DFT results

Compound & Space group & Case & Theory & Remark & Substitution energy E$_{sub}$ [eV] \\
\hline
perovskite CdSnO$_3$ & - & Ga at the Cd position (GaCd), 1/8 substitution & GGA-PBEsol & - & -0.44 \\
CdAl$_2$S$_4$ & I4$_1$/amd, #141 & P at the S position (PS), 1/16 substitution & RPBE+D3 & doubtful: it includes the strain energy of another functional's geometry & 2.58 \\
Heusler MnFe$_2$Al & - & Mo at the Fe position (MoFe), 1/16 substitution & AM05 & not the ground state; doubtful: it includes the strain energy of another functional's geometry & 1.35 \\
Ti2InN & P63/mmc & S substituting for N, 1 in 8 & GGA-PBEsol & - & 2.04 \\
B$_2$SbAs & P-4m2, #115 & Sn at the Sb position (SnSb), 1/8 substitution & GGA-PBE & doubtful & 0.60 \\
Na2Ta4O11 & R-3c & Ag substituting for Na, 1 in 4 & r²SCAN & - & 3.41 \\
Mg2PdAg & Cmmm & Hg substituting for Ag, under +1.2% of biaxial strain in the (110) plane, 1 in 8 & GGA-PBE & - & -0.02 \\
MoSSe & P-6m2 & P substituting for Se, 1 in 8 & DFT-LDA & doubtful: it includes the strain energy of another functional's geometry & 1.29 \\
ordered Nb$_3$Al$_{0.5}$Ga$_{0.5}$ & Pm-3, #200 & Zn at the Ga position (ZnGa), 1/4 substitution & PET-OMat-S (machine-learned potential) & - & 0.84 \\
NbMo$_3$S$_8$ & Pmm2, #25 & Bi at the Mo position (BiMo) (site 1 of 3), 1/6 substitution & PET-OMat-S (machine-learned potential) & doubtful: it includes the strain energy of another functional's geometry & 5.66 \\
LiInOTe & Pmm2, #25 & Sn at the In position (SnIn), 1/8 substitution & GGA-PBEsol & doubtful: it includes the strain energy of another functional's geometry & 0.10 \\
Mg3P2 & Ia-3 & As substituting for P (site 1 of 2), 1 in 16 & PET-OMat-S (machine-learned potential) & - & 0.18 \\
Mg2Zn2SiGeS8 & C2/m & Li substituting for Zn, 1 in 4 & GGA-PBEsol & - & -0.01 \\
Ge$_{11}$Si & P1, #1 & In at the Ge position (InGe) (site 3 of 11), 1/22 substitution & PET-MAD-S 1.6 (machine-learned potential) & - & 0.39 \\
ScTaB$_4$ & Pmmm, #47 & Hf at the Sc position (HfSc), 1/4 substitution & GGA-PBE & - & 0.07 \\
BaZnOS & Cmcm, #63 & Sr at the Ba position (SrBa), 1/8 substitution & r2SCAN+D3(BJ)+SOC & doubtful: it includes the strain energy of another functional's geometry & 0.15 \\
SnPtSe$_4$ & P2/m, #10 & In at the Sn position (InSn), 1/4 substitution & r2SCAN+D3(BJ) & - & 0.14 \\
Nb6SnPb & Pm-3 & Zn substituting for Sn, 1 in 4 & PET-MAD-S 1.6 (machine-learned potential) & - & 0.95 \\
HfZrS$_2$Se$_2$ & P-3m1, #164 & Cl at the Se position (ClSe), 1/8 substitution & r2SCAN+D3(BJ) & - & -0.40 \\
Ni2B & I4/mcm & Zn substituting for Ni, 1 in 16 & GGA-PBEsol & - & 0.59 \\
CaBe$_2$Ge$_2$ & Cmme, #67 & Al at the Ge position (AlGe) (4-fold site), 1/12 substitution & PET-MAD-S 1.6 (machine-learned potential) & - & -0.04 \\
ScPb2TaO6 & Amm2 & In substituting for Pb, 1 in 8 & GGA-PBEsol & - & 1.17 \\
fluorite-type SrCl$_2$ & Fm-3m, #225 & Hg at the Sr position (HgSr), 1/16 substitution & r²SCAN & - & 6.81 \\
ZrNiSn & I-4m2, #119 & Al at the Sn position (AlSn), doped at 1 in 8, biaxially strained by -1% in the (001) plane & GGA-PBEsol & - & 1.08 \\